V6O13 in C2/m by MS2 => net magnetic moment μ 0.21 μB/atom